First-principles data

With GGA-PBEsol, we obtain for a free-standing 2D crystal of MgFeClBr₃ a lattice constant a of 3.673 Å, a lattice constant b of 6.431 Å, a mean distance to the nearest neighbour of 2.536 Å, a height between the outermost atoms of 3.012 Å, a shortest distance from Fe to its first shell of neighbours of 2.481 Å and a longest distance from Fe to its first shell of neighbours of 2.594 Å.